Computed values

Compound  Space group  Functional  Reflectance (450 nm) [%]  Reflectance (550 nm) [%]  Reflectance (633 nm) [%]  Reflectance (650 nm) [%]
Rh$_2$GaSe$_4$  Fd$\bar{3}$m  r²SCAN  45  42  39  40
PtIrP  P2$_1$/c  r²SCAN  58  59  58  58